Simulation summary

Crystal & Space group & System & Functional & Charge gap of the paramagnetic DMFT solution [eV] & DMFT mass enhancement & γ per formula unit (DMFT) [mJ/(mol K²)] & Largest screened local moment along one axis from paramagnetic DMFT [μ_B] & Largest instantaneous local magnetic moment along one axis from DMFT [μ_B] \\
\hline
orthorhombic NbCrSn$_4$ & No. 22 & double counting: fixed, bands: pbesol, kelvin: 600 & PBEsol+DMFT at 600 K with a fixed double counting, paramagnetic & 0.0 & 1.95 & 20.8 & 1.41 & 2.46 \\